Simulation summary

Nb₃Mo₂ (I4/mmm), neutral Nb vacancy (V(Nb)) (14-fold site), 25-atom supercell, Mo-rich conditions | r2SCAN meta-GGA | energy of formation: 3.93 eV
InNiSb (F4̄3m), neutral In vacancy (V(In)), 24-atom cell, μi = μi(pure element) | r2SCAN meta-GGA | energy of formation: 0.65 eV